Relaxed structures from a DFT study of these cases:
- N on Si's site with added H near the interface of HfO2 on Si(001)
- N on Si's site near the interface of HfO2 on Si(001)

They can include metastable forms and reference structures, such as a clean host or a free molecule. Learned potentials proposed many of the starting structures, and made any amorphous part.

A periodic cell (H5Hf39NO90Si103), relaxed in r2SCAN:
238
Lattice="10.8885 0 0 0 10.8885 0 -0.3885 -0.5417 31.6355" pbc="T T T"
O 1.263 9.295 0.162
O 1.144 4.102 0.277
Si 7.595 8.351 0.393
Si 0.123 10.457 0.397
Si 5.313 10.678 0.417
Si 2.377 3.048 0.537
Si 7.391 3.146 0.75
Si 5.785 4.947 0.729
Si 10.836 5.16 0.651
Si 2.339 8.181 0.697
Si 1.197 1.286 1.678
Si 9.277 9.458 1.693
Si 6.471 1.303 1.848
Si 9.255 4.003 1.92
Si 3.926 4.079 1.938
Si 6.644 6.768 1.905
Si 3.874 9.474 1.875
Si 1.091 6.711 1.986
Si 7.949 -0.053 3.115
Si 10.672 2.572 3.141
Si 2.495 -0.018 3.181
Si 5.222 8.094 3.232
Si 10.567 8.121 3.207
Si 5.151 2.619 3.298
Si 2.531 5.403 3.288
Si 7.995 5.437 3.303
Si 9.289 1.278 4.539
Si 1.126 3.98 4.543
Si 1.095 9.492 4.527
Si 6.599 9.485 4.539
Si 6.565 4.028 4.58
Si 3.852 6.773 4.631
Si 3.8 1.276 4.651
Si 9.318 6.776 4.668
Si 5.216 -0.088 5.943
Si 10.623 -0.069 5.925
Si 7.937 2.655 5.916
Si 10.692 5.364 5.942
Si 2.451 8.13 5.926
Si 2.439 2.654 5.98
Si 5.203 5.378 5.962
Si 7.913 8.136 5.961
Si 1.053 1.296 7.319
Si 6.563 1.3 7.296
Si 3.826 4.019 7.323
Si 9.294 4.022 7.283
Si 1.135 6.743 7.32
Si 6.561 6.758 7.307
Si 3.833 9.44 7.302
Si 9.278 9.48 7.327
Si 2.45 -0.075 8.616
Si 7.949 5.405 8.632
Si 7.903 -0.055 8.687
Si 5.199 2.655 8.669
Si 10.589 2.664 8.698
Si 2.481 5.38 8.701
Si 5.17 8.059 8.688
Si 10.634 8.099 8.671
Si 3.785 1.272 9.981
Si 1.086 4.023 10.044
Si 6.587 4.064 9.983
Si 9.286 6.739 10.05
Si 6.528 9.445 10.022
Si 1.119 9.466 10.012
Si 9.201 1.334 10.086
Si 3.858 6.681 10.109
Si 5.12 -0.094 11.344
Si 10.64 -0.03 11.344
Si 2.445 2.628 11.366
Si 10.642 5.382 11.434
Si 2.477 8.098 11.38
Si 7.866 8.068 11.386
Si 7.818 2.733 11.457
Si 5.242 5.274 11.472
Si 9.223 9.526 12.621
Si 6.185 1.491 12.691
Si 1.092 1.302 12.77
Si 3.98 3.7 12.784
Si 9.268 4.053 12.832
Si 1.213 6.698 12.76
Si 6.55 6.708 12.838
Si 3.793 9.453 12.779
N 4.828 2.302 13.576
Si 7.791 0.147 13.806
Si 10.67 8.193 13.972
Si 2.508 0.017 14.149
Si 2.712 5.285 14.11
Si 10.709 2.733 14.171
Si 5.158 8.093 14.156
Si 8.001 5.458 14.251
H 5.703 3.642 15.025
Si 4.082 1.571 15.092
Si 6.606 9.623 15.177
Si 9.155 1.348 15.278
Si 9.444 6.854 15.448
Si 1.118 9.477 15.432
Si 1.261 4.114 15.53
Si 3.902 6.706 15.655
Si 6.749 4.268 15.869
Si 10.287 -0.244 16.522
Si 8.043 8.402 16.469
Si 5.451 0.224 16.552
Si 1.968 7.648 16.64
Si 0.316 5.915 16.712
Si 7.705 2.358 16.84
Si 2.984 3.023 16.757
Si 5.157 5.3 17.23
O 9.143 9.538 17.197
O 6.554 1.238 17.282
O 6.88 7.766 17.381
O 4.056 4.046 17.59
O 4.579 10.335 17.694
O 10.586 0.47 17.978
O 2.415 2.156 18.03
H 8.472 2.745 18.046
H 2.169 8.042 18.054
O 0.005 5.462 18.233
O 5.694 5.827 18.689
Hf 6.046 7.973 19.203
Hf 9.298 10.236 19.291
Hf 1.065 1.438 19.359
O 7.836 8.93 19.452
O 1.699 10.334 19.477
O 3.953 7.956 19.558
Hf 3.714 10.08 19.553
O 10.634 2.866 19.735
O 8.134 0.884 19.871
O 8.602 6.156 19.856
O 4.371 1.127 20.008
O 6.062 3.053 20.033
Hf 10.157 4.872 19.966
Hf 4.041 3.22 20.229
O 10.22 8.751 20.272
O 5.581 9.771 20.408
O 2.573 4.614 20.459
Hf 6.91 4.964 20.521
O 10.557 0.402 20.74
O 8.574 3.776 20.681
Hf 6.297 0.908 20.757
O 6.608 7.149 20.897
O 2.14 2.05 20.984
O 4.892 5.086 21.128
Hf 3.371 6.65 21.124
Hf 8.514 7.887 21.215
Hf 9.275 2.002 21.369
Hf 0.933 9.608 21.428
O 0.418 5.294 21.525
O 2.987 10.114 21.549
O 1.578 7.662 21.575
O 7.656 9.88 21.898
O 7.368 1.928 22.188
O 4.121 2.886 22.249
Hf 1.721 3.821 22.252
O 4.443 7.736 22.305
O 9.2 6.323 22.421
O -0.16 2.837 22.533
O 5.306 0.416 22.609
O 6.976 4.896 22.554
Hf 3.268 0.857 22.685
O 10.197 8.725 22.799
Hf 5.777 9.098 22.777
O 3.08 5.467 22.928
Hf 0.222 6.771 22.996
O 1.117 -0.256 23.242
Hf 5.059 4.542 23.25
O 7.509 7.978 23.311
O 9.3 0.777 23.376
O 2.101 2.254 23.629
Hf 8.681 9.775 23.732
Hf 7.903 6.014 24.037
Hf 0.281 1.491 24.066
Hf 6.833 1.501 24.102
O 0.914 5.049 24.057
O 1.678 7.739 24.337
O 3.366 -0.266 24.446
O 6.01 3.246 24.449
O 6.737 10.375 24.441
O 5.786 6.01 24.515
O 5.055 8.59 24.74
O 9.99 6.665 24.841
Hf 2.662 6.01 24.953
O 3.707 4.257 25.083
O 8.605 4.421 25.228
Hf 1.708 9.591 25.246
O 0.317 2.87 25.527
O 5.168 1.325 25.59
O 8.909 9.612 25.713
O 0.785 0.414 25.777
O 8.049 1.521 25.758
Hf -0.311 4.808 25.77
O 7.713 7.02 25.882
Hf 4.826 10.271 25.885
Hf 5.739 7.255 26.113
Hf 4.446 3.004 26.386
O 3.716 6.853 26.483
O 1.469 5.675 26.556
Hf 9.474 7.769 26.582
O 0.399 8.729 26.719
O 3.095 9.506 26.766
Hf 7.857 3.286 26.857
O 5.995 4.186 26.913
O 6.265 9.185 27.056
Hf 8.06 -0.15 27.322
Hf 0.537 1.83 27.348
O 2.574 2.691 27.332
O 9.837 3.384 27.355
O 9.957 5.992 27.521
O 4.551 0.307 27.938
O 9.87 0.502 27.852
O 7.143 1.681 28.017
Hf 2.416 6.682 28.135
O 6.165 6.718 28.124
O 8.957 8.903 28.219
O 1.481 0.229 28.546
O 3.744 5.276 28.655
Hf -0.025 9.728 28.695
O 4.788 2.935 28.784
O 7.881 4.305 28.751
Hf 3.159 9.941 28.804
Hf 5.915 4.875 28.902
Hf 10.166 4.625 29.024
O 1.672 8.473 29.003
O 0.597 2.977 29.08
O 6.973 -0.47 29.203
Hf 2.574 3.614 29.151
O 1.275 5.369 29.192
O 4.365 8.385 29.198
Hf 6.354 8.463 29.189
Hf 5.687 1.15 29.281
O 7.46 7.327 30.503
O 10.218 10.253 30.511
O 4.411 -0.077 30.615
O 2.783 2.429 30.754
O 5.35 4.842 30.806
H 7.211 2.262 30.901
O 9.784 5.117 30.904
H 2.608 6.956 31.182
O 6.042 8.984 31.573

A periodic cell (H5Hf39NO90Si103, charge -2), relaxed in r2SCAN:
238
Lattice="10.8885 0 0 0 10.8885 0 -0.3885 -0.5417 31.6355" pbc="T T T"
O 1.323 9.322 0.151
O 1.182 4.122 0.266
Si 7.631 8.366 0.377
Si 0.161 10.462 0.39
Si 5.359 10.701 0.422
Si 2.405 3.057 0.531
Si 10.868 5.172 0.65
Si 7.443 3.161 0.734
Si 5.826 4.957 0.719
Si 2.39 8.201 0.688
Si 1.235 1.295 1.673
Si 9.323 9.459 1.685
Si 6.536 1.318 1.841
Si 9.3 4.011 1.925
Si 3.969 4.085 1.924
Si 6.69 6.778 1.894
Si 3.926 9.487 1.876
Si 1.139 6.726 1.971
Si 8.009 -0.044 3.113
Si 10.723 2.583 3.146
Si 2.545 -0.004 3.179
Si 5.275 8.106 3.233
Si 10.621 8.13 3.201
Si 5.211 2.633 3.281
Si 2.582 5.419 3.277
Si 8.042 5.451 3.3
Si 9.348 1.282 4.544
Si 1.187 3.993 4.54
Si 1.148 9.501 4.525
Si 6.661 9.492 4.538
Si 3.877 1.286 4.635
Si 6.61 4.043 4.576
Si 3.904 6.784 4.632
Si 9.376 6.783 4.662
Si 5.281 -0.081 5.943
Si 10.691 -0.059 5.933
Si 7.981 2.661 5.904
Si 10.748 5.375 5.943
Si 2.507 8.146 5.933
Si 2.534 2.675 5.956
Si 5.258 5.396 5.97
Si 7.978 8.143 5.962
Si 1.177 1.304 7.282
Si 6.624 1.307 7.306
Si 3.891 4.037 7.34
Si 9.336 4.025 7.263
Si 1.194 6.754 7.326
Si 6.622 6.772 7.316
Si 3.905 9.449 7.311
Si 9.34 9.483 7.332
Si 2.553 -0.048 8.637
Si 10.703 2.675 8.604
Si 7.993 5.398 8.638
Si 7.965 -0.056 8.695
Si 5.269 2.668 8.687
Si 2.541 5.403 8.719
Si 5.232 8.068 8.71
Si 10.698 8.109 8.686
Si 3.857 1.321 10.034
Si 9.394 1.318 9.978
Si 1.109 4.035 10.012
Si 6.647 4.062 10.025
Si 9.324 6.741 10.046
Si 1.218 9.474 10.008
Si 3.937 6.675 10.147
Si 6.561 9.474 10.06
Si 10.745 -0.039 11.349
Si 8.105 2.744 11.298
Si 5.198 -0.023 11.425
Si 2.45 2.67 11.358
Si 10.694 5.406 11.435
Si 7.893 8.047 11.392
Si 2.57 8.137 11.405
Si 5.252 5.22 11.548
Si 6.735 1.363 12.531
Si 9.367 9.423 12.581
Si 1.171 1.3 12.795
Si 9.336 4.071 12.85
Si 1.243 6.752 12.755
Si 3.849 9.505 12.849
Si 3.789 3.777 12.915
Si 6.587 6.673 12.855
H 6.21 2.247 13.597
Si 8.056 -0.001 13.787
N 4.077 2.441 13.854
Si 10.675 8.114 13.979
Si 2.653 5.422 14.14
Si -0.11 2.738 14.181
Si 5.201 8.086 14.168
Si 2.515 0.008 14.26
Si 7.909 5.32 14.307
Si 6.63 9.669 15.13
Si 9.209 1.371 15.285
Si 3.953 1.644 15.324
Si 9.387 6.787 15.431
Si 1.09 9.426 15.421
Si 1.291 4.148 15.568
Si 6.463 4.019 15.668
Si 3.924 6.733 15.704
Si 8.041 8.419 16.423
Si 10.298 -0.245 16.519
Si 5.476 0.241 16.583
Si 0.284 5.92 16.721
Si 1.954 7.643 16.675
Si 7.659 2.379 16.781
Si 2.978 3.086 16.928
Si 5.228 5.255 17.193
O 9.136 9.546 17.197
O 6.641 1.158 17.345
O 6.887 7.805 17.362
O 4.044 4.126 17.784
O 4.688 10.268 17.773
O 10.595 0.461 17.997
H 8.455 2.744 17.985
H 2.083 8.084 18.087
O 2.434 2.363 18.327
O -0.026 5.475 18.256
O 5.779 5.847 18.66
Hf 6.01 7.993 19.138
Hf 9.239 10.256 19.272
Hf 0.996 1.431 19.407
O 7.773 8.968 19.453
O 1.677 10.344 19.505
O 3.925 7.952 19.559
Hf 3.688 10.069 19.571
O 10.574 2.868 19.776
O 8.092 0.906 19.896
O 8.575 6.191 19.87
O 4.283 1.128 20.044
O 5.966 3.054 20.026
Hf 10.111 4.885 19.961
Hf 3.918 3.232 20.083
O 10.169 8.776 20.254
O 2.482 4.614 20.477
Hf 6.839 4.999 20.456
O 5.518 9.789 20.497
O 8.498 3.796 20.643
Hf 6.237 0.984 20.738
O 10.501 0.406 20.768
O 6.558 7.189 20.872
O 2.05 2.019 21.049
O 4.82 5.118 21.057
Hf 3.329 6.658 21.105
Hf 8.468 7.893 21.194
Hf 9.222 2.034 21.358
Hf 0.881 9.61 21.432
O 0.355 5.287 21.544
O 1.518 7.664 21.567
O 2.936 10.117 21.585
O 7.632 9.884 21.899
O 7.32 1.98 22.174
O 4.021 2.941 22.199
Hf 1.688 3.818 22.262
O 4.396 7.732 22.301
O 9.145 6.326 22.43
O 6.901 4.935 22.512
O 5.279 0.488 22.613
Hf 3.246 0.914 22.638
O -0.214 2.842 22.558
Hf 5.735 9.116 22.705
O 10.134 8.711 22.783
O 3.037 5.486 22.921
Hf 0.17 6.769 22.987
Hf 5 4.545 23.189
O 1.016 -0.296 23.282
O 7.443 7.979 23.304
O 9.214 0.797 23.401
O 2.058 2.237 23.654
Hf 8.631 9.774 23.716
Hf 7.835 6.017 24.014
Hf 0.227 1.487 24.064
Hf 6.806 1.509 24.076
O 0.879 5.054 24.062
O 1.635 7.745 24.333
O 3.321 -0.237 24.433
O 5.944 3.245 24.397
O 6.684 10.383 24.42
O 5.722 6.004 24.509
O 5.001 8.597 24.722
O 9.95 6.669 24.842
Hf 2.627 6.019 24.935
O 3.651 4.257 25.067
O 8.558 4.423 25.217
Hf 1.675 9.612 25.211
O 0.262 2.871 25.524
O 5.153 1.338 25.594
O 8.86 9.62 25.707
O 0.754 0.424 25.791
O 8.001 1.528 25.769
Hf 10.532 4.816 25.758
Hf 4.795 10.281 25.846
O 7.665 7.022 25.87
Hf 5.691 7.27 26.084
Hf 4.407 3.013 26.359
O 1.428 5.675 26.545
O 3.675 6.852 26.482
Hf 9.427 7.779 26.565
O 0.355 8.737 26.709
O 3.07 9.511 26.752
Hf 7.822 3.294 26.854
O 5.959 4.188 26.892
O 6.235 9.206 27.04
Hf 8.018 -0.13 27.31
Hf 0.501 1.838 27.341
O 2.536 2.701 27.323
O 9.8 3.393 27.356
O 9.919 6.004 27.516
O 4.517 0.328 27.931
O 9.836 0.507 27.85
O 7.123 1.707 28.033
Hf 2.358 6.675 28.112
O 6.121 6.734 28.109
O 8.914 8.907 28.213
O 1.453 0.232 28.541
O 7.845 4.333 28.742
O 3.7 5.292 28.667
Hf -0.053 9.731 28.669
O 4.752 2.954 28.77
Hf 3.138 9.94 28.768
Hf 5.874 4.89 28.88
Hf 10.125 4.634 29.018
O 1.653 8.469 28.977
O 0.561 2.981 29.081
Hf 2.539 3.617 29.141
O 6.948 -0.448 29.187
O 1.23 5.371 29.184
O 4.377 8.44 29.228
Hf 6.361 8.479 29.171
Hf 5.647 1.167 29.274
O 7.481 7.346 30.482
O 10.228 10.235 30.505
O 4.44 -0.034 30.64
O 2.785 2.428 30.733
O 5.369 4.856 30.797
H 7.263 2.284 30.887
O 9.784 5.114 30.911
H 2.654 6.98 31.167
O 6.082 9.005 31.569

A periodic cell (H5Hf39NO90Si103, charge -2), relaxed in r2SCAN:
238
Lattice="10.8885 0 0 0 10.8885 0 -0.3885 -0.5417 31.6355" pbc="T T T"
O 1.362 9.316 0.147
O 1.228 4.126 0.261
Si 7.66 8.355 0.368
Si 0.189 10.442 0.397
Si 5.397 10.699 0.433
Si 2.434 3.041 0.536
Si 7.477 3.142 0.733
Si 5.857 4.937 0.719
Si 0.009 5.156 0.652
Si 2.425 8.189 0.687
Si 1.268 1.277 1.678
Si 9.357 9.434 1.694
Si 6.583 1.299 1.855
Si 9.34 3.984 1.926
Si 4.011 4.058 1.933
Si 6.728 6.76 1.889
Si 3.967 9.469 1.876
Si 1.176 6.711 1.971
Si 8.054 10.825 3.127
Si 2.588 -0.024 3.182
Si 10.762 2.563 3.156
Si 5.317 8.087 3.233
Si 10.664 8.11 3.213
Si 5.262 2.611 3.296
Si 2.62 5.401 3.28
Si 8.085 5.43 3.294
Si 1.23 3.971 4.55
Si 1.201 9.479 4.536
Si 6.704 9.468 4.546
Si 3.919 1.265 4.643
Si 9.4 1.257 4.561
Si 6.677 4.015 4.589
Si 3.952 6.76 4.636
Si 9.418 6.751 4.665
Si 10.749 -0.08 5.946
Si 8.058 2.644 5.939
Si 2.562 8.123 5.948
Si 5.329 -0.098 5.952
Si 2.576 2.65 5.97
Si 10.791 5.349 5.956
Si 5.31 5.361 5.964
Si 8.021 8.109 5.963
Si 1.225 1.285 7.313
Si 6.678 1.289 7.313
Si 3.945 4.01 7.345
Si 9.43 3.994 7.327
Si 1.24 6.724 7.334
Si 6.672 6.724 7.311
Si 3.96 9.433 7.325
Si 9.395 9.448 7.321
Si 2.605 -0.06 8.66
Si 8.035 -0.083 8.673
Si -0.081 2.649 8.71
Si 5.323 2.651 8.701
Si 2.598 5.377 8.724
Si 8.042 5.364 8.658
Si 5.288 8.026 8.692
Si 10.748 8.083 8.689
Si 9.414 1.287 10.013
Si 6.645 9.421 10.001
Si 1.257 9.459 10.014
Si 3.95 1.273 10.064
Si 1.293 3.997 10.132
Si 6.704 4.026 10.052
Si 3.968 6.668 10.138
Si 9.395 6.699 10.052
Si -0.092 -0.053 11.36
Si 5.337 -0.088 11.373
Si 8.055 2.626 11.356
Si -0.119 5.366 11.444
Si 2.603 8.122 11.406
Si 7.99 8.064 11.371
Si 2.701 2.65 11.549
Si 5.334 5.257 11.54
Si 9.391 9.459 12.619
Si 6.513 1.453 12.653
Si 1.217 1.314 12.808
Si 9.394 3.979 12.774
Si 1.257 6.762 12.766
Si 6.581 6.785 12.794
Si 3.917 9.518 12.791
H 6.774 4.134 12.986
Si 4.09 3.895 13.103
Si 7.958 0.053 13.717
Si 7.674 5.07 13.967
Si 10.678 8.106 14.016
Si 2.639 0.075 14.196
Si -0.099 2.721 14.19
Si 2.661 5.407 14.151
Si 5.205 8.119 14.167
N 4.768 3.133 14.61
Si 6.68 9.644 15.128
Si 9.19 1.326 15.238
Si 9.324 6.673 15.355
Si 1.143 9.495 15.42
Si 4.06 1.656 15.451
Si 6.18 3.883 15.476
Si 1.26 4.161 15.566
Si 3.885 6.77 15.684
Si 8.103 8.357 16.383
Si 10.292 -0.248 16.515
Si 7.541 2.325 16.611
Si 5.536 0.105 16.654
Si 0.245 5.961 16.7
Si 1.933 7.679 16.671
Si 2.869 3.049 16.926
Si 5.083 5.216 17.134
O 9.172 9.506 17.192
O 6.95 7.737 17.332
O 6.68 1.094 17.361
H 8.191 3.129 17.691
O 3.936 4.103 17.752
O 4.856 10.057 17.861
O 10.547 0.481 17.993
H 2.093 8.092 18.086
O -0.043 5.491 18.239
O 2.347 2.337 18.324
O 5.768 5.784 18.531
Hf 5.956 8.037 19.017
Hf 9.192 10.262 19.257
Hf 0.939 1.418 19.423
O 7.686 9.021 19.415
O 1.629 10.325 19.518
O 3.885 7.929 19.552
Hf 3.642 10.044 19.62
O 10.535 2.875 19.77
O 8.549 6.197 19.848
O 8.053 0.93 19.87
Hf 10.085 4.897 19.938
O 4.258 1.109 19.961
O 5.916 3.044 20.009
Hf 3.869 3.215 20.092
O 10.086 8.781 20.27
Hf 6.787 5.001 20.394
O 2.426 4.599 20.47
O 8.453 3.808 20.603
O 5.452 9.782 20.558
Hf 6.2 0.971 20.727
O 6.487 7.175 20.74
O 10.447 0.408 20.768
O 4.77 5.108 21.006
O 2.021 2.003 21.052
Hf 3.301 6.655 21.097
Hf 8.367 7.884 21.152
Hf 9.173 2.052 21.338
Hf 0.826 9.61 21.439
O 0.304 5.298 21.538
O 1.478 7.672 21.558
O 2.908 10.11 21.596
O 7.575 9.916 21.886
O 7.279 1.988 22.154
O 3.984 2.936 22.19
Hf 1.637 3.827 22.256
O 4.377 7.712 22.297
O 9.101 6.367 22.414
O -0.263 2.847 22.548
O 6.854 4.978 22.461
O 5.225 0.518 22.611
Hf 3.184 0.917 22.668
Hf 5.667 9.147 22.704
O 10.125 8.746 22.813
O 3.006 5.475 22.911
Hf 0.127 6.785 22.978
Hf 4.975 4.549 23.169
O 7.374 7.984 23.244
O 1.012 -0.255 23.261
O 9.167 0.797 23.399
O 2.009 2.263 23.658
Hf 8.582 9.775 23.697
O 0.84 5.064 24.048
Hf 7.792 6.028 23.991
Hf 0.177 1.496 24.059
Hf 6.769 1.517 24.059
O 1.61 7.752 24.327
O 3.287 -0.224 24.445
O 5.945 3.265 24.357
O 6.627 10.388 24.417
O 5.685 6.008 24.497
O 4.944 8.604 24.728
O 9.912 6.675 24.829
Hf 2.595 6.014 24.923
O 3.626 4.255 25.07
O 8.518 4.436 25.199
Hf 1.643 9.613 25.215
O 0.22 2.876 25.52
O 5.112 1.366 25.583
Hf 10.49 4.823 25.748
O 8.822 9.63 25.691
O 0.712 0.426 25.78
O 7.962 1.535 25.757
O 7.624 7.05 25.834
Hf 4.774 10.298 25.849
Hf 5.649 7.276 26.077
Hf 4.358 3.018 26.384
O 1.388 5.672 26.53
O 3.637 6.843 26.48
Hf 9.387 7.788 26.55
O 0.32 8.739 26.701
O 3.042 9.51 26.748
Hf 7.78 3.302 26.838
O 5.922 4.199 26.879
O 6.207 9.217 27.031
Hf 7.986 -0.118 27.298
Hf 0.461 1.841 27.339
O 2.487 2.708 27.331
O 9.759 3.397 27.346
O 9.876 6.01 27.503
O 4.484 0.338 27.928
O 9.804 0.507 27.852
O 7.093 1.719 28.023
Hf 2.31 6.663 28.101
O 6.089 6.745 28.103
O 8.877 8.91 28.203
O 1.423 0.229 28.531
O 4.717 2.961 28.747
O 7.811 4.344 28.731
O 3.657 5.293 28.68
Hf -0.083 9.73 28.665
Hf 3.112 9.933 28.757
Hf 5.837 4.898 28.872
Hf 10.072 4.634 29.012
O 1.632 8.461 28.96
O 0.513 2.977 29.083
O 6.927 -0.433 29.172
Hf 2.489 3.617 29.154
O 1.182 5.367 29.171
O 4.382 8.477 29.247
Hf 6.365 8.487 29.173
Hf 5.619 1.176 29.274
O 7.496 7.341 30.467
O 10.234 10.206 30.513
O 4.473 -0.009 30.668
O 2.786 2.408 30.721
O 5.375 4.833 30.794
H 7.283 2.26 30.884
O 9.788 5.088 30.92
H 2.679 6.97 31.159
O 6.116 9.003 31.561

A periodic cell (H5Hf39NO90Si103, charge -2), relaxed in r2SCAN:
238
Lattice="10.8885 0 0 0 10.8885 0 -0.3885 -0.5417 31.6355" pbc="T T T"
O 1.356 9.311 0.148
O 1.225 4.12 0.26
Si 7.656 8.347 0.37
Si 0.187 10.441 0.4
Si 5.385 10.686 0.428
Si 2.434 3.038 0.538
Si 7.472 3.138 0.732
Si 5.855 4.934 0.721
Si 0.008 5.152 0.654
Si 2.419 8.185 0.691
Si 1.266 1.274 1.681
Si 9.352 9.433 1.694
Si 6.573 1.294 1.848
Si 9.335 3.982 1.925
Si 4.007 4.059 1.934
Si 6.724 6.756 1.891
Si 3.959 9.465 1.881
Si 1.171 6.708 1.975
Si 8.046 10.823 3.125
Si 2.584 -0.024 3.188
Si 10.758 2.562 3.156
Si 5.312 8.082 3.235
Si 10.657 8.108 3.217
Si 5.257 2.609 3.295
Si 2.618 5.401 3.283
Si 8.082 5.428 3.298
Si 1.226 3.971 4.549
Si 1.195 9.478 4.54
Si 6.698 9.465 4.544
Si 3.916 1.265 4.648
Si 9.394 1.257 4.56
Si 6.67 4.014 4.591
Si 3.946 6.76 4.642
Si 9.414 6.751 4.672
Si 10.743 -0.079 5.949
Si 8.053 2.644 5.939
Si 2.57 2.654 5.972
Si 5.304 5.361 5.969
Si 10.796 5.352 5.959
Si 2.557 8.123 5.955
Si 8.014 8.111 5.967
Si 5.324 10.783 5.951
Si 1.22 1.286 7.315
Si 6.673 1.281 7.306
Si 3.929 4.019 7.35
Si 9.432 3.995 7.321
Si 1.247 6.718 7.347
Si 6.659 6.732 7.318
Si 3.961 9.426 7.334
Si 9.387 9.452 7.327
Si 8.043 5.368 8.643
Si 2.602 -0.061 8.66
Si 8.03 -0.077 8.684
Si 5.308 2.642 8.678
Si -0.085 2.651 8.711
Si 5.264 8.007 8.717
Si 10.744 8.084 8.688
Si 2.62 5.401 8.757
Si 9.417 1.29 10.027
Si 6.717 3.995 10.002
Si 9.386 6.702 10.049
Si 6.629 9.424 9.999
Si 1.258 9.454 10.014
Si 3.943 1.278 10.064
Si 1.285 4.005 10.129
Si 4.033 6.613 10.216
Si -0.089 -0.057 11.353
Si 5.329 -0.08 11.379
Si 8.04 2.631 11.358
Si -0.137 5.365 11.445
Si 2.613 8.104 11.382
Si 7.982 8.073 11.367
Si 2.684 2.656 11.544
Si 5.528 5.103 11.703
Si 9.389 9.463 12.61
Si 6.514 1.455 12.667
H 6.615 4.197 12.665
Si 1.199 1.324 12.8
Si 9.338 4.014 12.785
Si 1.255 6.762 12.751
Si 6.614 6.814 12.842
Si 3.897 9.517 12.778
Si 4.052 3.897 13.116
Si 7.962 0.053 13.714
Si 10.688 8.114 13.994
Si 7.82 5.246 14.123
Si 2.627 0.082 14.184
Si -0.126 2.735 14.176
Si 2.641 5.418 14.152
Si 5.189 8.139 14.171
N 4.773 3.132 14.594
Si 6.666 9.665 15.127
Si 9.187 1.327 15.237
Si 4.057 1.659 15.44
Si 6.201 3.899 15.428
Si 9.35 6.709 15.4
Si 1.137 9.497 15.42
Si 1.253 4.152 15.563
Si 3.876 6.774 15.683
Si 8.075 8.38 16.39
Si 10.29 -0.243 16.514
Si 7.542 2.34 16.596
Si 5.526 0.13 16.651
Si 0.263 5.941 16.72
Si 1.925 7.681 16.675
Si 2.873 3.047 16.92
Si 5.093 5.219 17.117
O 9.169 9.505 17.186
O 6.93 7.74 17.328
O 6.66 1.131 17.356
H 8.187 3.151 17.676
O 3.956 4.093 17.733
O 4.836 10.086 17.851
O 10.55 0.473 17.996
H 2.082 8.094 18.091
O 2.355 2.339 18.323
O -0.027 5.483 18.257
O 5.777 5.771 18.523
Hf 5.961 8.022 19.033
Hf 9.199 10.253 19.261
Hf 0.948 1.414 19.424
O 7.698 9.004 19.413
O 3.891 7.923 19.548
O 1.637 10.322 19.516
Hf 3.65 10.041 19.616
O 10.539 2.866 19.77
O 8.555 6.185 19.847
O 8.059 0.919 19.87
O 4.262 1.105 19.973
O 5.925 3.035 20.013
Hf 10.091 4.886 19.954
Hf 3.877 3.21 20.096
O 10.096 8.772 20.271
Hf 6.796 4.989 20.396
O 2.435 4.594 20.471
O 5.464 9.773 20.548
O 8.461 3.797 20.614
Hf 6.207 0.964 20.729
O 6.498 7.161 20.746
O 10.454 0.399 20.768
O 4.779 5.101 21.005
O 2.025 1.997 21.053
Hf 3.307 6.648 21.1
Hf 8.38 7.875 21.156
Hf 9.182 2.039 21.344
Hf 0.836 9.603 21.44
O 0.318 5.289 21.545
O 1.487 7.665 21.559
O 2.916 10.101 21.594
O 7.587 9.902 21.883
O 7.287 1.975 22.158
O 3.988 2.932 22.191
Hf 1.651 3.819 22.262
O 4.388 7.707 22.294
O 9.113 6.356 22.413
O -0.253 2.84 22.549
O 6.863 4.967 22.464
O 5.233 0.506 22.61
Hf 3.191 0.907 22.668
Hf 5.678 9.14 22.708
O 10.134 8.737 22.813
O 3.016 5.472 22.912
Hf 0.139 6.778 22.983
Hf 4.983 4.544 23.171
O 7.386 7.975 23.245
O 1.022 -0.26 23.259
O 9.179 0.789 23.398
O 2.02 2.255 23.661
Hf 8.592 9.767 23.7
Hf 7.804 6.018 23.994
Hf 0.187 1.49 24.063
Hf 6.777 1.508 24.066
O 0.853 5.056 24.054
O 1.62 7.746 24.328
O 3.297 -0.232 24.446
O 5.942 3.253 24.358
O 6.64 10.379 24.412
O 5.698 6 24.499
O 4.956 8.597 24.729
O 9.923 6.668 24.831
Hf 2.605 6.011 24.93
O 3.635 4.252 25.071
O 8.529 4.428 25.203
Hf 1.652 9.606 25.222
O 0.232 2.871 25.522
O 5.125 1.353 25.591
O 8.831 9.624 25.693
O 0.722 0.42 25.781
O 7.972 1.527 25.759
Hf 10.503 4.818 25.754
O 7.637 7.044 25.833
Hf 4.777 10.288 25.857
Hf 5.663 7.269 26.079
Hf 4.372 3.012 26.381
O 1.401 5.673 26.536
O 3.651 6.84 26.481
Hf 9.4 7.782 26.554
O 0.33 8.733 26.7
Hf 7.796 3.293 26.846
O 3.048 9.508 26.754
O 5.937 4.188 26.881
O 6.215 9.207 27.033
Hf 7.997 -0.129 27.304
Hf 0.475 1.835 27.341
O 2.502 2.701 27.331
O 9.774 3.392 27.35
O 9.886 6.005 27.506
O 4.495 0.326 27.933
O 9.814 0.503 27.852
O 7.104 1.707 28.028
Hf 2.333 6.664 28.109
O 6.106 6.734 28.102
O 8.89 8.905 28.205
O 1.433 0.225 28.534
O 7.824 4.333 28.735
O 3.675 5.284 28.676
Hf -0.073 9.726 28.671
O 4.731 2.951 28.75
Hf 3.122 9.931 28.774
Hf 5.852 4.888 28.876
Hf 10.092 4.631 29.017
O 1.637 8.46 28.965
O 0.529 2.974 29.084
O 6.932 -0.447 29.177
Hf 2.505 3.611 29.155
O 1.2 5.364 29.173
O 4.373 8.444 29.228
Hf 6.361 8.475 29.177
Hf 5.631 1.167 29.279
O 7.494 7.333 30.468
O 10.238 10.209 30.513
O 4.455 -0.039 30.651
O 2.793 2.406 30.725
O 5.379 4.831 30.795
H 7.277 2.257 30.881
O 9.795 5.089 30.919
H 2.676 6.967 31.163
O 6.104 8.989 31.554
